DFT results

At the BEEF-vdW level, rhombohedral Al3Co2Fe3 in R3m, #160 (at 9 GPa) shows a magnetic moment per atom of 0.42 μ_B/atom. At the WC level, TiCo7 in P-6m2 (remark: doubtful) shows a magnetic moment per atom of 1.03 μ_B/atom. At the LDA level, AlMn2B2 MAB phase ((100)-plane biaxial strain: -1.2%) shows a magnetic moment per atom of 0.00 μ_B/atom. According to LDA, trigonal Ni4PtRh5 in P3m1, #156 (under uniaxial strain of -3.6% in the [0001] direction) has a magnetic moment per atom of 0.09 μ_B/atom. At the vdW-DF-cx level, tetragonal CuMn4Hf5 in P4/mmm, #123 shows a magnetic moment per atom of 0.31 μ_B/atom. At the optB86b-vdW level, monoclinic Pd3Fe5Pt2 in P2/m, #10 (in the unit cell of Mn2Fe5Pd3) shows a magnetic moment per atom of 1.53 μ_B/atom. At the PBEsol level, trigonal MgEu2H6 in P-3m1, #164 shows a magnetic moment per atom of 1.56 μ_B/atom. At the MVS level, cubic Ga4Mn in Im-3m, #229 ((110)-plane biaxial strain: -1%) (remark: not the ground state) shows a magnetic moment per atom of 0.16 μ_B/atom. According to HSE06, MoBO4 in I-4 has a magnetic moment per atom of 0.17 μ_B/atom. At the HSE06 level, Magnéli phase V8O15 (under uniaxial strain of +2.25% in the [010] direction) shows a magnetic moment per atom of 0.43 μ_B/atom. According to HSE06, tetragonal PtCo8 in I4/mmm, #139 (in the unit cell of Co8Ni) has a magnetic moment per atom of 1.76 μ_B/atom. At the PBEsol level, tetragonal Ga3Co4Ni in P4/mmm, #123 (remark: doubtful) shows a magnetic moment per atom of 0.27 μ_B/atom.